Relaxed structures from a DFT study of the etch step (*Ge)(*GeH)2Ge(CH3) + HF(g) → (*Ge)(*GeH)GeF(CH3) + *GeH2 (HF breaking the Ge-Ge chain bond) on Ge(110), with one H on each top Ge atom

They can include metastable forms, forms that only their symmetry keeps from distorting, and reference structures, such as a clean host or a free molecule. Many lattices were held, and may come from another functional. Learned potentials proposed many of the starting structures, and made any amorphous part.

A slab (1 C, 1 F, 60 Ge and 27 H atoms), relaxed in r2SCAN+rVV10 with the first 24 atoms held:
89
Lattice="11.9997 0 0 0 11.3135 0 0 0 25" pbc="T T F"
H 2 0.518 6
H 6 0.518 6
H 10 0.518 6
H 0 3.724 6
H 4 3.724 6
H 8 3.724 6
H 2 6.175 6
H 6 6.175 6
H 10 6.175 6
H 0 9.381 6
H 4 9.381 6
H 8 9.381 6
Ge 2 1.414 7.253
Ge 6 1.414 7.253
Ge 10 1.414 7.253
Ge 0 2.828 7.253
Ge 4 2.828 7.253
Ge 8 2.828 7.253
Ge 2 7.071 7.253
Ge 6 7.071 7.253
Ge 10 7.071 7.253
Ge 0 8.485 7.253
Ge 4 8.485 7.253
Ge 8 8.485 7.253
Ge 6 0.002 9.244
Ge -0.001 4.242 9.239
Ge 4.002 4.243 9.24
Ge 7.999 4.241 9.238
Ge 2.001 5.656 9.238
Ge 6.001 5.658 9.239
Ge 9.999 5.657 9.237
Ge 0.002 9.9 9.238
Ge 4.002 9.899 9.239
Ge 7.998 9.899 9.24
Ge 2.002 11.311 9.232
Ge 9.999 11.311 9.237
Ge 2.002 1.409 11.226
Ge 9.996 1.407 11.235
Ge 4.002 2.828 11.239
Ge 7.998 2.828 11.235
Ge 11.998 2.82 11.232
Ge 2.001 7.068 11.238
Ge 5.999 7.072 11.236
Ge 10.001 7.074 11.231
Ge 0.001 8.489 11.237
Ge 4.001 8.49 11.241
Ge 7.999 8.491 11.243
Ge 6 1.405 11.253
Ge 9.996 0.003 13.239
Ge 4.001 4.235 13.24
Ge 11.997 4.233 13.226
Ge 8.003 4.254 13.22
Ge 1.997 5.644 13.228
Ge 5.997 5.659 13.233
Ge 10.007 5.655 13.218
Ge 4.008 9.9 13.244
Ge 7.997 9.898 13.248
Ge 11.994 9.897 13.239
Ge 2 11.304 13.218
Ge 6.004 0.012 13.274
Ge 9.98 1.443 15.21
Ge 1.995 1.453 15.167
Ge 4.02 2.814 15.225
Ge 7.989 2.844 15.194
Ge 11.983 2.823 15.215
Ge 1.989 7.062 15.208
Ge 5.998 7.077 15.219
Ge 10.007 7.063 15.204
Ge 3.984 8.448 15.208
Ge 8.011 8.448 15.214
Ge 11.998 8.461 15.213
Ge 6.018 1.425 15.272
H 1.943 0.491 16.404
H 8.018 3.746 16.447
H 9.977 0.54 16.47
H 0.006 3.728 16.471
H 3.971 3.716 16.474
H 1.988 6.16 16.467
H 5.994 6.164 16.47
H 10.012 6.152 16.456
H 3.943 9.338 16.476
H 8.045 9.325 16.488
H 11.997 9.358 16.476
C 6.137 0.402 16.946
H 7.149 0.003 17.038
H 5.42 10.895 16.963
H 2.832 0.739 17.744
H 5.926 1.071 17.782
F 3.346 0.83 18.519

A slab (1 C, 1 F, 60 Ge and 27 H atoms), relaxed in r2SCAN+rVV10 with the first 24 atoms held:
89
Lattice="11.9997 0 0 0 11.3135 0 0 0 25" pbc="T T F"
H 2 0.518 6
H 6 0.518 6
H 10 0.518 6
H 0 3.724 6
H 4 3.724 6
H 8 3.724 6
H 2 6.175 6
H 6 6.175 6
H 10 6.175 6
H 0 9.381 6
H 4 9.381 6
H 8 9.381 6
Ge 2 1.414 7.253
Ge 6 1.414 7.253
Ge 10 1.414 7.253
Ge 0 2.828 7.253
Ge 4 2.828 7.253
Ge 8 2.828 7.253
Ge 2 7.071 7.253
Ge 6 7.071 7.253
Ge 10 7.071 7.253
Ge 0 8.485 7.253
Ge 4 8.485 7.253
Ge 8 8.485 7.253
Ge 2.001 0.003 9.242
Ge 9.995 0.003 9.23
Ge 0.012 4.234 9.234
Ge 7.997 4.247 9.239
Ge 10.016 5.641 9.224
Ge 2.004 5.658 9.241
Ge 5.992 5.655 9.235
Ge 3.998 9.904 9.239
Ge 7.997 9.905 9.227
Ge 11.994 9.908 9.234
Ge 5.994 0.008 9.255
Ge 4.004 4.231 9.257
Ge 2.006 1.406 11.25
Ge 9.997 1.419 11.221
Ge 0.008 2.822 11.228
Ge 7.998 2.832 11.238
Ge 10.02 7.041 11.216
Ge 1.98 7.101 11.218
Ge 5.983 7.078 11.22
Ge 8.023 8.43 11.169
Ge 3.987 8.507 11.244
Ge 11.991 8.518 11.242
Ge 6.013 1.405 11.284
Ge 4 2.823 11.278
Ge 9.988 0.004 13.21
Ge 7.943 4.242 13.234
Ge 11.99 4.238 13.213
Ge 3.957 4.289 13.245
Ge 9.986 5.617 13.208
Ge 1.961 5.705 13.211
Ge 5.964 5.677 13.22
Ge 8.079 9.788 13.167
Ge 0.017 9.957 13.236
Ge 6.094 11.179 13.213
Ge 2.037 0.059 13.292
Ge 4.008 9.903 13.262
Ge 9.902 1.459 15.166
Ge 7.862 2.828 15.224
Ge 11.904 2.818 15.184
Ge 10.042 7.026 15.177
Ge 1.962 7.14 15.2
Ge 5.989 7.075 15.213
Ge 8.043 8.379 15.162
Ge 3.994 8.476 15.234
Ge 11.969 8.514 15.187
Ge 1.951 1.513 15.272
Ge 6.373 0.888 15.41
Ge 3.536 3.345 15.448
F 4.623 0.858 15.821
H 2.732 4.463 16.13
H 4.807 3.211 16.29
H 9.973 0.552 16.422
H 11.854 3.743 16.427
H 10.072 6.135 16.443
H 8.138 9.265 16.417
H 1.94 0.624 16.535
H 7.905 3.687 16.504
H 5.999 6.148 16.455
H 1.885 6.296 16.491
H 3.998 9.379 16.491
H 11.919 9.388 16.465
C 6.889 0.099 17.123
H 7.962 11.275 17.233
H 6.361 10.471 17.275
H 6.531 0.833 17.852

A slab (1 C, 1 F, 60 Ge and 27 H atoms), relaxed in r2SCAN+rVV10 with the first 24 atoms held:
89
Lattice="11.9997 0 0 0 11.3135 0 0 0 25" pbc="T T F"
H 2 0.518 6
H 6 0.518 6
H 10 0.518 6
H 0 3.724 6
H 4 3.724 6
H 8 3.724 6
H 2 6.175 6
H 6 6.175 6
H 10 6.175 6
H 0 9.381 6
H 4 9.381 6
H 8 9.381 6
Ge 2 1.414 7.253
Ge 6 1.414 7.253
Ge 10 1.414 7.253
Ge 0 2.828 7.253
Ge 4 2.828 7.253
Ge 8 2.828 7.253
Ge 2 7.071 7.253
Ge 6 7.071 7.253
Ge 10 7.071 7.253
Ge 0 8.485 7.253
Ge 4 8.485 7.253
Ge 8 8.485 7.253
Ge 2.001 -0.001 9.236
Ge 5.999 0.002 9.246
Ge 0.001 4.243 9.238
Ge 4.001 4.24 9.239
Ge 7.997 4.241 9.236
Ge 2.002 5.658 9.238
Ge 5.999 5.658 9.24
Ge 9.999 5.656 9.238
Ge -0.001 9.902 9.237
Ge 4 9.899 9.24
Ge 7.998 9.901 9.239
Ge 9.997 11.312 9.236
Ge 2.006 1.405 11.236
Ge 10 1.406 11.234
Ge 0.003 2.819 11.23
Ge 4.003 2.827 11.235
Ge 7.999 2.822 11.228
Ge 2.001 7.074 11.233
Ge 6.001 7.075 11.235
Ge 10.003 7.075 11.231
Ge 0.001 8.491 11.235
Ge 4.002 8.495 11.245
Ge 8.001 8.494 11.242
Ge 6 1.403 11.258
Ge 0.002 4.228 13.227
Ge 3.998 4.244 13.224
Ge 8.005 4.259 13.203
Ge 1.995 5.65 13.22
Ge 5.996 5.66 13.227
Ge 10.013 5.655 13.219
Ge 0.004 9.896 13.239
Ge 7.998 9.9 13.249
Ge 2.005 11.31 13.24
Ge 10.002 11.309 13.237
Ge 6.005 0.014 13.286
Ge 4.009 9.899 13.254
Ge 2.016 1.432 15.212
Ge 10.007 1.433 15.21
Ge 0.012 2.814 15.217
Ge 4.001 2.84 15.208
Ge 8.005 2.818 15.16
Ge 1.992 7.058 15.206
Ge 6.003 7.068 15.221
Ge 10.01 7.064 15.206
Ge 3.99 8.439 15.215
Ge 8.011 8.446 15.212
Ge 0.002 8.46 15.211
Ge 5.994 1.448 15.282
H 3.961 3.752 16.446
H 8.091 3.767 16.402
H 2.02 0.527 16.471
H 9.972 0.535 16.475
H 0.005 3.724 16.469
H 1.987 6.149 16.46
H 6.005 6.15 16.471
H 10.015 6.152 16.459
H 3.953 9.317 16.491
H 8.041 9.326 16.486
H 0.003 9.358 16.473
C 6.032 0.453 16.978
H 5.215 11.044 17.01
H 6.983 11.242 17.082
H 6.892 3.769 17.507
H 5.92 1.175 17.789
F 6.204 3.711 18.137

A slab (1 C, 1 F, 60 Ge and 27 H atoms), relaxed in r2SCAN+rVV10 with the first 24 atoms held:
89
Lattice="11.9997 0 0 0 11.3135 0 0 0 25" pbc="T T F"
H 2 0.518 6
H 6 0.518 6
H 10 0.518 6
H 0 3.724 6
H 4 3.724 6
H 8 3.724 6
H 2 6.175 6
H 6 6.175 6
H 10 6.175 6
H 0 9.381 6
H 4 9.381 6
H 8 9.381 6
Ge 2 1.414 7.253
Ge 6 1.414 7.253
Ge 10 1.414 7.253
Ge 0 2.828 7.253
Ge 4 2.828 7.253
Ge 8 2.828 7.253
Ge 2 7.071 7.253
Ge 6 7.071 7.253
Ge 10 7.071 7.253
Ge 0 8.485 7.253
Ge 4 8.485 7.253
Ge 8 8.485 7.253
Ge 2 0 9.237
Ge 6 0.002 9.243
Ge 9.997 -0.001 9.237
Ge 4.001 4.241 9.239
Ge 7.997 4.242 9.239
Ge 11.998 4.242 9.239
Ge 2 5.657 9.237
Ge 5.999 5.658 9.239
Ge 9.998 5.656 9.237
Ge 0 9.902 9.238
Ge 4 9.901 9.238
Ge 7.998 9.9 9.241
Ge 2.002 1.41 11.236
Ge 9.995 1.406 11.238
Ge 4.003 2.828 11.237
Ge 7.997 2.828 11.237
Ge 11.997 2.821 11.232
Ge 1.999 7.073 11.232
Ge 5.999 7.076 11.232
Ge 10 7.075 11.229
Ge -0.001 8.491 11.236
Ge 3.999 8.494 11.24
Ge 7.998 8.494 11.244
Ge 6.001 1.405 11.251
Ge 2.001 0.002 13.237
Ge 4 4.249 13.226
Ge 11.998 4.231 13.227
Ge 7.998 4.265 13.218
Ge 1.993 5.651 13.22
Ge 5.993 5.674 13.234
Ge 10.01 5.658 13.219
Ge 0.002 9.897 13.24
Ge 4.002 9.902 13.246
Ge 9.997 11.308 13.24
Ge 6.005 0.005 13.266
Ge 7.998 9.887 13.262
Ge 2.008 1.435 15.211
Ge 9.999 1.436 15.211
Ge 0.004 2.818 15.217
Ge 4.006 2.826 15.198
Ge 7.988 2.811 15.169
Ge 1.993 7.062 15.204
Ge 5.993 7.082 15.229
Ge 10.018 7.06 15.211
Ge 8.017 8.439 15.237
Ge 0.004 8.462 15.212
Ge 3.982 8.455 15.212
Ge 5.991 1.42 15.261
H 8.007 3.701 16.449
H 2.014 0.529 16.47
H 9.974 0.538 16.475
H -0.001 3.727 16.471
H 3.994 3.722 16.456
H 10.054 6.139 16.452
H 1.993 6.154 16.459
H 5.959 6.156 16.467
H 3.938 9.346 16.479
H 8.053 9.335 16.498
H 0.007 9.361 16.474
H 5.953 10.614 16.715
C 6.014 0.366 16.933
H 6.938 0.563 17.479
H 8.019 4.992 17.515
H 5.16 0.651 17.552
F 8.006 5.662 18.163

A slab (1 C, 1 F, 60 Ge and 27 H atoms), relaxed in r2SCAN+rVV10 with the first 24 atoms held:
89
Lattice="11.9997 0 0 0 11.3135 0 0 0 25" pbc="T T F"
H 2 0.518 6
H 6 0.518 6
H 10 0.518 6
H 0 3.724 6
H 4 3.724 6
H 8 3.724 6
H 2 6.175 6
H 6 6.175 6
H 10 6.175 6
H 0 9.381 6
H 4 9.381 6
H 8 9.381 6
Ge 2 1.414 7.253
Ge 6 1.414 7.253
Ge 10 1.414 7.253
Ge 0 2.828 7.253
Ge 4 2.828 7.253
Ge 8 2.828 7.253
Ge 2 7.071 7.253
Ge 6 7.071 7.253
Ge 10 7.071 7.253
Ge 0 8.485 7.253
Ge 4 8.485 7.253
Ge 8 8.485 7.253
Ge 2.001 -0.001 9.238
Ge 6.001 0.001 9.243
Ge 0 4.242 9.238
Ge 4.001 4.242 9.237
Ge 7.998 4.241 9.239
Ge 2.001 5.658 9.238
Ge 5.999 5.659 9.239
Ge 9.999 5.657 9.238
Ge 0 9.901 9.238
Ge 4.001 9.9 9.24
Ge 8 9.9 9.239
Ge 9.999 11.312 9.236
Ge 2.003 1.407 11.238
Ge 10 1.405 11.236
Ge 0.001 2.821 11.23
Ge 4.004 2.822 11.228
Ge 8.001 2.824 11.234
Ge 1.998 7.076 11.232
Ge 5.999 7.079 11.233
Ge 10.003 7.075 11.233
Ge 0 8.496 11.24
Ge 3.998 8.496 11.246
Ge 8.001 8.493 11.24
Ge 6.004 1.401 11.253
Ge 10.003 0.005 13.244
Ge -0.001 4.225 13.227
Ge 8.004 4.248 13.219
Ge 4 4.258 13.203
Ge 1.988 5.651 13.217
Ge 6.006 5.663 13.224
Ge 10.009 5.652 13.219
Ge 0.004 9.902 13.247
Ge 8.006 9.897 13.247
Ge 2.003 0.009 13.25
Ge 6.007 0.001 13.272
Ge 4.002 9.902 13.255
Ge 1.999 1.449 15.227
Ge 9.993 1.444 15.214
Ge 4.018 2.814 15.157
Ge 7.997 2.837 15.197
Ge 11.994 2.829 15.228
Ge 1.988 7.053 15.206
Ge 6 7.075 15.213
Ge 10.007 7.059 15.207
Ge 3.983 8.44 15.214
Ge 8.012 8.447 15.212
Ge 0 8.457 15.216
Ge 6.016 1.431 15.257
H 8.014 3.744 16.446
H 4.045 3.753 16.408
H 9.976 0.537 16.471
H 2.034 0.551 16.488
H 11.981 3.75 16.468
H 1.987 6.137 16.456
H 10.011 6.149 16.46
H 6.004 6.16 16.463
H 0.004 9.349 16.482
H 3.944 9.313 16.493
H 8.039 9.329 16.485
C 6.004 0.441 16.957
H 5.203 11.014 16.965
H 6.962 11.251 17.098
H 2.85 3.636 17.538
H 5.847 1.152 17.77
F 2.192 3.571 18.198

A slab (1 C, 1 F, 60 Ge and 27 H atoms), relaxed in r2SCAN+rVV10 with the first 24 atoms held:
89
Lattice="11.9997 0 0 0 11.3135 0 0 0 25" pbc="T T F"
H 2 0.518 6
H 6 0.518 6
H 10 0.518 6
H 0 3.724 6
H 4 3.724 6
H 8 3.724 6
H 2 6.175 6
H 6 6.175 6
H 10 6.175 6
H 0 9.381 6
H 4 9.381 6
H 8 9.381 6
Ge 2 1.414 7.253
Ge 6 1.414 7.253
Ge 10 1.414 7.253
Ge 0 2.828 7.253
Ge 4 2.828 7.253
Ge 8 2.828 7.253
Ge 2 7.071 7.253
Ge 6 7.071 7.253
Ge 10 7.071 7.253
Ge 0 8.485 7.253
Ge 4 8.485 7.253
Ge 8 8.485 7.253
Ge 2.006 0.003 9.231
Ge 10 0.001 9.242
Ge 4.002 4.248 9.24
Ge 11.988 4.234 9.233
Ge 1.984 5.641 9.224
Ge 6.008 5.655 9.235
Ge 9.995 5.658 9.241
Ge 0.007 9.908 9.233
Ge 4.004 9.903 9.229
Ge 8.002 9.903 9.239
Ge 6.006 0.008 9.255
Ge 7.995 4.229 9.259
Ge 2.004 1.419 11.223
Ge 9.994 1.406 11.247
Ge 4.002 2.834 11.238
Ge 11.991 2.822 11.227
Ge 1.979 7.04 11.216
Ge 6.016 7.076 11.222
Ge 10.02 7.103 11.217
Ge 3.976 8.426 11.17
Ge 0.009 8.518 11.24
Ge 8.011 8.506 11.244
Ge 5.985 1.405 11.282
Ge 7.999 2.823 11.282
Ge 2.01 0.004 13.21
Ge 0.005 4.238 13.212
Ge 4.057 4.241 13.236
Ge 8.045 4.292 13.249
Ge 2.011 5.613 13.206
Ge 6.037 5.678 13.224
Ge 10.039 5.713 13.214
Ge 3.916 9.782 13.168
Ge 11.977 9.96 13.233
Ge 5.899 11.173 13.203
Ge 9.959 0.063 13.292
Ge 7.989 9.906 13.259
Ge 2.095 1.456 15.168
Ge 0.095 2.816 15.183
Ge 4.132 2.822 15.223
Ge 1.951 7.022 15.174
Ge 6.009 7.078 15.216
Ge 10.036 7.151 15.202
Ge 3.95 8.375 15.164
Ge 0.032 8.519 15.184
Ge 8.001 8.482 15.234
Ge 10.05 1.513 15.277
Ge 5.625 0.886 15.392
Ge 8.477 3.354 15.454
F 7.377 0.891 15.789
H 9.299 4.469 16.123
H 7.213 3.239 16.311
H 2.027 0.548 16.424
H 0.151 3.743 16.425
H 1.914 6.133 16.442
H 3.843 9.261 16.419
H 10.061 0.616 16.534
H 4.092 3.679 16.505
H 6.005 6.154 16.46
H 10.112 6.308 16.494
H 0.089 9.392 16.463
H 7.998 9.386 16.49
C 5.139 0.067 17.1
H 5.668 10.437 17.224
H 4.068 11.243 17.23
H 5.512 0.785 17.838

A slab (1 C, 1 F, 60 Ge and 27 H atoms), relaxed in r2SCAN+rVV10 with the first 24 atoms held:
89
Lattice="11.9997 0 0 0 11.3135 0 0 0 25" pbc="T T F"
H 2 0.518 6
H 6 0.518 6
H 10 0.518 6
H 0 3.724 6
H 4 3.724 6
H 8 3.724 6
H 2 6.175 6
H 6 6.175 6
H 10 6.175 6
H 0 9.381 6
H 4 9.381 6
H 8 9.381 6
Ge 2 1.414 7.253
Ge 6 1.414 7.253
Ge 10 1.414 7.253
Ge 0 2.828 7.253
Ge 4 2.828 7.253
Ge 8 2.828 7.253
Ge 2 7.071 7.253
Ge 6 7.071 7.253
Ge 10 7.071 7.253
Ge 0 8.485 7.253
Ge 4 8.485 7.253
Ge 8 8.485 7.253
Ge 2.002 0.002 9.243
Ge 9.995 0.005 9.232
Ge 0.01 4.234 9.233
Ge 7.996 4.247 9.24
Ge 10.014 5.641 9.224
Ge 2.004 5.658 9.241
Ge 5.992 5.656 9.236
Ge 3.999 9.902 9.239
Ge 7.997 9.905 9.228
Ge 11.994 9.909 9.232
Ge 5.994 0.007 9.255
Ge 4.004 4.23 9.259
Ge 2.004 1.407 11.248
Ge 9.995 1.419 11.224
Ge 0.007 2.823 11.226
Ge 7.994 2.832 11.239
Ge 10.018 7.041 11.216
Ge 1.978 7.103 11.216
Ge 5.984 7.077 11.222
Ge 8.023 8.43 11.171
Ge 3.987 8.505 11.244
Ge 11.988 8.52 11.239
Ge 6.011 1.404 11.284
Ge 3.998 2.824 11.281
Ge 9.99 0.006 13.212
Ge 7.94 4.24 13.236
Ge 11.992 4.238 13.21
Ge 3.953 4.292 13.247
Ge 9.987 5.613 13.205
Ge 1.96 5.712 13.211
Ge 5.962 5.678 13.222
Ge 8.082 9.788 13.169
Ge 0.021 9.96 13.232
Ge 6.095 11.176 13.211
Ge 2.04 0.062 13.293
Ge 4.008 9.902 13.262
Ge 9.903 1.461 15.168
Ge 7.863 2.825 15.227
Ge 11.904 2.82 15.182
Ge 10.048 7.021 15.172
Ge 1.962 7.147 15.202
Ge 5.99 7.079 15.213
Ge 8.05 8.374 15.161
Ge 3.995 8.48 15.237
Ge 11.968 8.517 15.183
Ge 1.948 1.511 15.277
Ge 6.369 0.886 15.404
Ge 3.524 3.351 15.451
F 4.623 0.877 15.823
H 2.707 4.466 16.125
H 4.794 3.235 16.297
H 9.974 0.554 16.423
H 11.851 3.748 16.424
H 10.085 6.133 16.44
H 8.155 9.254 16.419
H 1.932 0.617 16.536
H 7.906 3.684 16.507
H 5.996 6.154 16.456
H 1.884 6.303 16.493
H 3.999 9.383 16.493
H 11.914 9.389 16.462
C 6.881 0.068 17.106
H 6.348 10.441 17.241
H 7.953 11.237 17.214
H 6.527 0.789 17.849

A slab (1 C, 1 F, 60 Ge and 27 H atoms), relaxed in r2SCAN+rVV10 with the first 24 atoms held:
89
Lattice="11.9997 0 0 0 11.3135 0 0 0 25" pbc="T T F"
H 2 0.518 6
H 6 0.518 6
H 10 0.518 6
H 0 3.724 6
H 4 3.724 6
H 8 3.724 6
H 2 6.175 6
H 6 6.175 6
H 10 6.175 6
H 0 9.381 6
H 4 9.381 6
H 8 9.381 6
Ge 2 1.414 7.253
Ge 6 1.414 7.253
Ge 10 1.414 7.253
Ge 0 2.828 7.253
Ge 4 2.828 7.253
Ge 8 2.828 7.253
Ge 2 7.071 7.253
Ge 6 7.071 7.253
Ge 10 7.071 7.253
Ge 0 8.485 7.253
Ge 4 8.485 7.253
Ge 8 8.485 7.253
Ge 2.012 0.007 9.23
Ge 7.989 4.232 9.234
Ge 11.993 4.236 9.233
Ge 1.997 5.642 9.229
Ge 5.997 5.657 9.236
Ge 9.993 5.656 9.234
Ge 0.018 9.917 9.223
Ge 4.006 9.908 9.236
Ge 7.992 9.907 9.239
Ge 9.999 11.305 9.232
Ge 6.005 0.019 9.288
Ge 4.004 4.231 9.25
Ge 2.001 1.395 11.241
Ge 9.988 1.392 11.231
Ge 8.006 2.831 11.236
Ge 11.99 2.801 11.211
Ge 1.998 7.044 11.225
Ge 5.986 7.084 11.221
Ge 10.026 7.149 11.172
Ge 0.03 8.521 11.217
Ge 3.975 8.474 11.211
Ge 7.987 8.509 11.242
Ge 4.005 2.807 11.254
Ge 5.998 1.393 11.362
Ge 8.127 4.4 13.095
Ge 10.094 5.775 13.148
Ge 11.996 4.243 13.169
Ge 2.025 5.586 13.196
Ge 6.038 5.653 13.194
Ge 3.932 9.82 13.246
Ge 11.977 9.899 13.245
Ge 9.971 0.003 13.251
Ge 4.06 4.196 13.259
Ge 7.983 9.877 13.283
Ge 1.975 11.31 13.253
Ge 5.929 11.216 13.388
H 6.825 2.287 14.523
Ge 8.092 3.001 15.025
Ge 1.928 1.483 15.192
Ge 9.958 1.483 15.191
Ge 11.945 2.864 15.161
Ge 1.948 6.967 15.176
Ge 6.009 7.026 15.196
Ge 10.018 7.075 15.206
Ge 3.948 8.314 15.175
Ge 7.998 8.429 15.243
Ge 0.017 8.451 15.212
Ge 3.988 2.799 15.28
Ge 5.501 0.892 15.654
H 7.771 3.756 16.317
H 11.97 3.776 16.412
H 1.916 6.068 16.437
H 6.004 6.099 16.437
H 10.038 6.09 16.403
H 1.811 0.587 16.452
H 9.905 0.652 16.491
F 7.057 1.089 16.535
H 3.916 3.719 16.518
H 3.864 9.107 16.487
H 0.079 9.343 16.478
H 7.989 9.333 16.501
H 3.685 11.042 17.114
C 4.73 -0.001 17.225
H 5.334 10.444 17.486
H 4.837 0.755 18.009

A slab (1 C, 1 F, 60 Ge and 27 H atoms), relaxed in r2SCAN+rVV10 with the first 24 atoms held:
89
Lattice="11.9997 0 0 0 11.3135 0 0 0 25" pbc="T T F"
H 2 0.518 6
H 6 0.518 6
H 10 0.518 6
H 0 3.724 6
H 4 3.724 6
H 8 3.724 6
H 2 6.175 6
H 6 6.175 6
H 10 6.175 6
H 0 9.381 6
H 4 9.381 6
H 8 9.381 6
Ge 2 1.414 7.253
Ge 6 1.414 7.253
Ge 10 1.414 7.253
Ge 0 2.828 7.253
Ge 4 2.828 7.253
Ge 8 2.828 7.253
Ge 2 7.071 7.253
Ge 6 7.071 7.253
Ge 10 7.071 7.253
Ge 0 8.485 7.253
Ge 4 8.485 7.253
Ge 8 8.485 7.253
Ge 2.006 0.002 9.231
Ge 9.999 0.003 9.244
Ge 4.004 4.247 9.239
Ge 11.989 4.234 9.233
Ge 1.985 5.64 9.223
Ge 6.009 5.654 9.236
Ge 9.996 5.657 9.241
Ge 0.006 9.908 9.234
Ge 4.005 9.902 9.23
Ge 8.003 9.903 9.239
Ge 6.006 0.007 9.254
Ge 7.997 4.227 9.261
Ge 2.005 1.418 11.223
Ge 4.004 2.832 11.238
Ge 11.993 2.823 11.228
Ge 1.979 7.04 11.215
Ge 6.016 7.073 11.226
Ge 10.018 7.099 11.22
Ge 3.977 8.426 11.172
Ge 0.007 8.516 11.24
Ge 8.01 8.505 11.243
Ge 5.988 1.403 11.281
Ge 9.997 1.405 11.252
Ge 8.003 2.822 11.285
Ge 2.007 0.004 13.212
Ge 0.006 4.238 13.213
Ge 4.054 4.243 13.234
Ge 2.009 5.616 13.206
Ge 6.037 5.676 13.229
Ge 10.035 5.709 13.217
Ge 3.914 9.784 13.169
Ge 11.978 9.954 13.236
Ge 5.901 11.172 13.203
Ge 9.961 0.058 13.296
Ge 8.044 4.286 13.256
Ge 7.989 9.902 13.261
Ge 2.093 1.458 15.167
Ge 0.096 2.819 15.185
Ge 4.134 2.822 15.219
Ge 1.951 7.02 15.178
Ge 6.005 7.08 15.219
Ge 10.033 7.148 15.205
Ge 3.947 8.377 15.166
Ge 0.03 8.514 15.189
Ge 7.999 8.481 15.238
Ge 10.054 1.509 15.278
Ge 5.624 0.885 15.392
Ge 8.48 3.35 15.46
F 7.374 0.891 15.798
H 9.313 4.465 16.117
H 7.222 3.245 16.326
H 2.025 0.552 16.424
H 0.149 3.745 16.427
H 1.918 6.128 16.443
H 3.837 9.257 16.425
H 10.069 0.613 16.536
H 4.094 3.677 16.503
H 6 6.157 16.464
H 10.109 6.305 16.497
H 0.086 9.388 16.467
H 7.999 9.387 16.493
C 5.127 0.064 17.095
H 5.657 10.433 17.22
H 4.056 11.238 17.219
H 5.495 0.78 17.837
